Calculated properties

r2SCAN+rVV10 gives the (041) facet of Th2Cu2Sn [Cmmm] an electron work function of 3.5 eV. r2SCAN, harmonic predicts that BiPd3O6 [Cmmm] has a lowest zone-center optical phonon frequency from r2SCAN (imaginary modes shown as negative) of 83 cm-1, a r2SCAN maximum zone-center phonon frequency without the nonanalytic correction of 603 cm-1, a minimum r2SCAN phonon frequency at cell-doubling zone-boundary points (negative if imaginary) of 44 cm-1, a frequency of the most unstable phonon mode from r2SCAN (negative, or 0 if all modes are stable) of 0 cm-1, a r²SCAN maximum phonon frequency ω_max of 619 cm-1 and a centre of gravity of the r²SCAN vibrational density of states of 328 cm-1.